First-principles data

tetragonal TiIr2Ga (I4/mmm, tetragonal), neutral Ir on the Ga site (IrGa), vs. pure elements, 32 atoms/cell by HSE06 (remark: doubtful: it includes the strain energy of another functional's geometry) → E_f 1.65 eV
orthorhombic Pb8Te7Se (Fmm2, orthorhombic) by PET-OMAD-S (machine-learned potential) → formation energy per atom -0.35 eV per atom
rock-salt InN (Fm-3m), V substituting for In, 1 in 16 by PBEsol → DOS near EF (about ±0.4 eV) 0.149 states/eV per atom, spin polarization ratio near the Fermi energy 86.13 %, net magnetic moment of the simulation cell (spin only) 1.914 Bohr magnetons, maximum local spin moment 1.643 Bohr magnetons
trigonal InSiTe3 (P-31m, trigonal), Fe substitutional on In (FeIn), 1/6 substitution by LDA (remark: doubtful: it includes the strain energy of another functional's geometry) → substitution energy E_sub 1.82 eV